Computed values

AuScS2 [P2/c] | DFT-r2SCAN | electron effective mass at 14° from the a axis 0.30 m₀ | conduction-band effective mass at 14° from the normal to the (001) plane 0.77 m₀ | effective mass of electrons along the crystallographic b axis 1.1 m₀
orthorhombic BaSnO3 (barium tin oxide) [Pnma, #62] | DFT-r2SCAN | Bader volume averaged over Ba sites 25.6 Å3 | Bader volume averaged over Sn sites 12.8 Å3 | Bader volume averaged over O sites 17.7 Å3